Q: What does MACE-MPA-0 (machine-learned potential) give for ScInBiO2 (I4mm)?
A: The energy relative to the composition-weighted average of Sc2BiO2 and In2BiO2 in their I4/mmm forms is 24.88 meV atom⁻¹.